Simulation summary

Task: estimate the DFT (PBE) result for Ti7ZrN4 in Amm2 (uniaxial strain ∥ [001]: -1%).
Answer: theoretical band gap 0.0 eV